First-principles data

With optB88-vdW, we obtain for Ti₂FeN [#166] a DOS near EF (about ±0.2 eV) of 0.544 states/eV per atom, an average band velocity magnitude at EF of 2.785 10⁵ m/s, a near-EF spin polarization of 6.02 % and a max. atomic spin moment ms of 1.000 μ_B. Calculations on CaRuFeP2 [I-4m2] (on the lattice of SrRuFeP2) with MS-B86bl yield a DOS near EF (about ±0.2 eV) of 0.489 states/eV per atom. With MS2, we obtain for Sc2SnO [P63/mmc] a DOS near EF (about ±0.2 eV) of 0.443 states/eV per atom. With HSE06, we obtain for cupric selenide [#87] (keeping the AuSe lattice) a DOS near EF (about ±0.2 eV) of 0.339 states/eV per atom.